Computed values

Calculations on SnSi3O8 (Pmmm) (-2% biaxial strain in the (001) plane) with GGA-PBEsol yield an effective mass of electrons of 0.39 m₀.
With GGA-PBEsol, we obtain for Fe2PtNi (Cmmm) a near-Fermi-level density of states (DOS, window half-width ≈ 0.2 eV) of 0.635 states/eV per atom, a mean magnitude of the group velocity on the Fermi surface of 4.160 10⁵ m/s, a spin polarisation in the vicinity of the Fermi level of -39.18 % and a largest local magnetic moment (spin contribution) of 2.671 μ_B.